DFT results

crystal  space group  system  theory  result  measured
Gd2Au  Pnma  -  DFT (r2SCAN)  density 10.46 g/cm³; energy above competing phases -26 meV/atom; cohesive energy 4.44 eV/atom; states at Fermi level 0.74 per eV per atom  -
N4NaReSi  #82  -  DFT (PBE)  density 4.30 g/cm³; energy above competing phases 79 meV/atom; cohesive energy 5.34 eV/atom  -
Mo2GaC MAX phase  P63/mmc  -  DFT (PBE)  density 8.46 g/cm³; energy above competing phases 15 meV/atom; cohesive energy 5.91 eV/atom; states at Fermi level 0.58 per eV per atom  density = 8.79 g/cm³ (theoretical density from lattice parameters)
Li2Ni3CoO8  Cm  -  r²SCAN+U  density 4.83 g/cm³; energy above competing phases 109 meV/atom  -
AlBO3  #61  -  DFT (r2SCAN)  density 3.69 g/cm³; energy above competing phases 44 meV/atom; cohesive energy 6.57 eV/atom  -
KU2O6  P4/nmm  -  r²SCAN+U  density 6.69 g/cm³  -
In2NaRbTe4  #97  -  r²SCAN+rVV10  density 5.22 g/cm³; energy above competing phases 16 meV/atom; cohesive energy 2.94 eV/atom  -
Gd2IrRh  #225  -  DFT (r2SCAN)  density 12.35 g/cm³; energy above competing phases -16 meV/atom; cohesive energy 5.95 eV/atom; states at Fermi level 0.27 per eV per atom  -
K2CoFe2O6  C222  -  r²SCAN+U  density 3.04 g/cm³  -
Cl2I2Tc  #13  -  r²SCAN+rVV10  density 4.60 g/cm³; energy above competing phases 4 meV/atom; cohesive energy 3.06 eV/atom  -
Fe4O12Pa3Rb  #38  -  r²SCAN+U  density 6.75 g/cm³; energy above competing phases 42 meV/atom  -
BaBiSbZn2  #62  -  r²SCAN+D3  density 7.06 g/cm³; energy above competing phases 9 meV/atom; states at Fermi level 0.01 per eV per atom  -
LiPuPt  P63/mmc  -  DFT (PBE)  density 12.81 g/cm³; energy above competing phases 32 meV/atom; cohesive energy 4.02 eV/atom; states at Fermi level 2.51 per eV per atom  -
Cl7GaPb2  #11  -  r²SCAN+rVV10  density 4.26 g/cm³; energy above competing phases 13 meV/atom; cohesive energy 3.27 eV/atom  -
F6VZn  #2  -  r²SCAN+U  density 3.88 g/cm³; energy above competing phases -23 meV/atom  -
BrCrCsO3  #12  -  r²SCAN+U  density 3.47 g/cm³; energy above competing phases 86 meV/atom  -
Br2Pb  #136  -  r²SCAN+rVV10  density 5.38 g/cm³; energy above competing phases 59 meV/atom; cohesive energy 3.02 eV/atom  Br2Pb (Pnma): density = 6.67 g/cm³, cohesive energy = 2.42 eV per atom (heats of formation)
H4ScY  #123  -  DFT (r2SCAN)  density 3.69 g/cm³; energy above competing phases 19 meV/atom; cohesive energy 3.67 eV/atom; states at Fermi level 0.22 per eV per atom  -
CsH2P  #11  -  DFT (r2SCAN)  density 2.58 g/cm³; energy above competing phases 7 meV/atom; cohesive energy 2.56 eV/atom  -
ZrTaNi2P2  Pmn21  -  DFT (r2SCAN)  density 9.35 g/cm³; energy above competing phases 64 meV/atom; cohesive energy 5.93 eV/atom; states at Fermi level 0.55 per eV per atom  -
PbSnMo2S6  P1  -  r²SCAN+rVV10  density 5.53 g/cm³; energy above competing phases 31 meV/atom; cohesive energy 4.51 eV/atom  -
Ti3NiGa2  P-6m2  -  DFT (r2SCAN)  density 6.23 g/cm³; energy above competing phases 168 meV/atom; cohesive energy 4.43 eV/atom; states at Fermi level 0.65 per eV per atom  -
CsHfTe3  P63/mmc  -  DFT (r2SCAN)  density 6.08 g/cm³; cohesive energy 3.78 eV/atom; states at Fermi level 0.884 per eV per atom  -
Cu3S4Ta  #121  -  DFT (r2SCAN)  density 5.55 g/cm³; energy above competing phases 59 meV/atom; cohesive energy 4.59 eV/atom  -
Mg2Ag3  C2/m  -  DFT (r2SCAN)  density 6.88 g/cm³; energy above competing phases 41 meV/atom; cohesive energy 2.54 eV/atom; states at Fermi level 0.27 per eV per atom  -
HfNiSi  #62  -  DFT (r2SCAN)  density 10.18 g/cm³; energy above competing phases -44 meV/atom; cohesive energy 6.14 eV/atom; states at Fermi level 0.12 per eV per atom  -
Br6CsRu  #166  -  r²SCAN+rVV10  density 4.60 g/cm³; energy above competing phases 44 meV/atom; cohesive energy 2.79 eV/atom  -
AlCuTi  #63  ISPIN = 1  DFT (PBE)  density 5.23 g/cm³; cohesive energy 4.39 eV/atom; states at Fermi level 1.47 per eV per atom  -
HgIn2S3Se  #1  -  r²SCAN+rVV10  density 5.47 g/cm³; energy above competing phases 44 meV/atom; cohesive energy 3.16 eV/atom  -
Pd2SnZr  #225  -  DFT (PBE)  density 9.61 g/cm³; cohesive energy 4.92 eV/atom; states at Fermi level 0.44 per eV per atom  -
Cl3Cs2I3Th  #31  -  DFT (r2SCAN)  density 4.07 g/cm³; energy above competing phases 3 meV/atom; cohesive energy 3.74 eV/atom  -
Cs3CoFeO5  Cmc21  -  r²SCAN+U  density 4.61 g/cm³; energy above competing phases 39 meV/atom  -